## Rh₃Ce (space group Pm3̄m), (221) face
DFT (PBE) results
surface energy γ: 1.63 J/m2

## Na₂Si₄O₉ (space group C2), (001) face
r²SCAN+rVV10 results
ionization potential (IP): 6.10 eV

## Al₂Ir₂Sr (space group P4/nmm)
r2SCAN meta-GGA results
E_form: -0.78 eV/atom

## ScS₂ (space group Immm)
DFT (PBE) results
E_form: -1.50 eV/atom

## Si: silicon with 1 C, 2 N and 1 H added, and 1 Si removed, in charge state +1, structure acf3c5
PBEsol results
energy relative to the starting structure: -2.19 eV

## PdAcP (space group P6₃/mmc)
r2SCAN meta-GGA results
E_form: -1.39 eV/atom

## Cu₄Zr₃Si₆ (space group I4/mmm), H interstitial defect (Hᵢ)
r2SCAN meta-GGA results
binding energy (BE) of one additional H atom: -0.46 eV
relaxation volume of one H interstitial: 2.7 Å^3
change in the cell's net magnetic moment due to a single hydrogen interstitial: 0.00 Bohr magnetons

## Ti₇N₈ (space group Fm3̄m)
r2SCAN meta-GGA results
mass per unit volume: 5.01 g/cm³
cohesive energy Ec: 6.57 eV/atom
N(EF): 0.33 per eV per atom